1. cleavage of the Sc–N bond by HF in water for the Sc(OH)₂(H₂O)-NHSc(OH)₂(H₂O) cluster model of ScN, 3 additional explicit H₂O, etchant at 1 mol L⁻¹, path starting with binding of the new group at the metal center: LC-ωPBE-D3(BJ)/SMD//B3LYP-D4 (remark: this method missed its lab check; the change with temperature is unreliable; the metal has fewer neighbors than in many solids, so may react far more easily than its film; the metal may hold too few waters; ωB97M-V's barriers on metals are below measured ones; forms with a further bridge, which can be much lower, were left out) log10 of the per-bond transition state theory rate in s⁻¹ at 80 °C in 1 M etchant 3.6
2. methylated silica glass (SiCOH) with three Si atoms for every two methyl groups (simulation cell Si₂₇C₁₈O₄₅H₅₄), reaction Si-O + HCl → Si-Cl + H-O of one molecule with one Si-O bond, one representative site, d(Si–O) = 1.62 Å, ∠Si–O–Si = 139°, attacked Si bound to 4 O, leaving O to 2 Si: transition-state theory on r²SCAN+rVV10 (remark: not checked against measurements; the glass is a bond-switching model; rough, as the saddle's unstable mode wasn't resolved; no tunnelling or back reaction) pre-exponential factor including the ZPE term at 900 °C (log10 of the value in s⁻¹) 11.6
3. aqueous cleavage of the Si-O bond of Si(OH)2-O in the ring Si(OH)2O(Si(OH)2O)3 (a cluster model of SiO2) by OH⁻, associative pathway, 3 additional explicit waters, etchant concentration 1 mol/L: ωB97M-V/SMD//B3LYP-D4 (remark: this method missed its lab check) activation free energy at 25 °C (largest rise from the reactants or any earlier minimum) 51.1 kJ/mol, log10 of the per-bond transition state theory rate in s⁻¹ at 25 °C in 1 M etchant 3.8
4. isolated system of one neutral fluorine atom and one neutral tantalum atom, collision: head-on, energy: CM frame, electronic state: lowest found: scalar-relativistic MP2 (remark: not checked against measurements) distance of closest approach at 300 eV 0.690 Å, distance of closest approach at 1000 eV 0.4915 Å, distance of closest approach at 3000 eV 0.3364 Å
5. the reaction CH2CCHCC* → CHCCHCC* + H* on Al/Ni-terminated NiAl(110): r²SCAN+rVV10//rev-vdW-DF2 (remark: the same calculation in rev-vdW-DF2 missed its lab check) activation energy (E_a) relative to the adsorbed reactant state 1.09 eV
6. amorphous oxide with a metal composition of In:Ga:Zn = 2:3:1, In atom (neighbours O at 2.10, 2.11, 2.16, 2.18 and 2.22 Å; nearest metal Ga at 3.14 Å; 2.83 Å from the defect) at interstitial H (charge 0; as H on metal; nearest metals Zn at 1.9 Å, Zn at 1.9 Å, In at 2.8 Å, In at 3.0 Å and Ga at 3.2 Å): HSE06 on r²SCAN geometries (remark: a learned potential made the glass; this method's Ga and In couplings were 30 to 70% too small in two measured radicals; the isotropic part lacks core polarization; this form is never the stable one in HSE06) a_iso(¹¹⁵In) -35.6 MHz, ¹¹⁵In HFCC (smallest-magnitude principal component) -34.6 MHz, middle eigenvalue of the In-115 hyperfine matrix (ordered by magnitude) -36.1 MHz, principal ¹¹⁵In hyperfine coupling constant of greatest magnitude -36.3 MHz
7. Al_Si in PtSi(011) (Si termination, depth 5.1 Å), lattice constants ordered b < a < c: rev-vdW-DF2 h_Al above the clean-surface top atomic plane -5.08 Å, off-centre displacement of the aluminum atom 0.05 Å, Al–Pt NN distance 2.49 Å, Al–Si NN distance 2.87 Å, net charge on aluminum (Bader partitioning) 2.00 e, maximum host-atom displacement Δr_max 0.08 Å
8. a Ge dangling bond (backed by two Si and one Ge) near the interface of SiO2 on relaxed Si0.25Ge0.75(001), 1.4 Å into the Si0.25Ge0.75 from interface 1, total charge 0, reaction: Ge• + H2 → Ge-H + H: RPBE (remark: one path at one site in one model; the released atom ends up bonded, not free; the same calculation in HSE06 missed its lab check) formation energy of the initial state from the neutral dangling bond and gas-phase H₂ 0.48 eV, E_TS relative to neutral DB + H₂(g) 1.97 eV, reaction energy for infinitely separated reactants and products 1.77 eV